Simulation summary

| Compound | Space group | Method | Near-Fermi-level density of states (DOS, window half-width ≈ 0.4 eV) [states/eV per atom] | Isotropic shear modulus μ (Hill approximation) [GPa] | E_VRH [GPa] | Elastic stiffness c11 [GPa] | Elastic stiffness c12 [GPa] | Elastic stiffness c13 [GPa] |
|---|---|---|---|---|---|---|---|---|
| W5SiN6 | P3m1 | r2SCAN | 0.481 | 80.30 | 221.8 | 393.4 | 268.9 | 223.5 |